Calculated properties

compound, space group, system, method, result
Pt6Cu5Ge, "Cmmm, #65", -, r2SCAN+rVV10, work of adhesion to sapphire(0001) by r2SCAN+rVV10 1.56 J/m²
Cu2SnTe3, "Imm2, #44", "partner: sapphire(0001), face: (1 0 1)", r2SCAN+rVV10, work of adhesion to sapphire(0001) by r2SCAN+rVV10 0.43 J/m²
YCu6Ge2, "P4/mmm, #123", "partner: sapphire(0001), face: (0 0 1)", r2SCAN+rVV10, work of adhesion to sapphire(0001) by r2SCAN+rVV10 1.97 J/m²; wetting ratio with sapphire(0001) by r2SCAN+rVV10 0.62
SrPd2Bi2, P21/m, -, r2SCAN+rVV10, work of adhesion to sapphire(0001) by r2SCAN+rVV10 1.18 J/m²; energy of the interface with sapphire(0001) by r2SCAN+rVV10 1.80 J/m²; wetting ratio with sapphire(0001) by r2SCAN+rVV10 0.69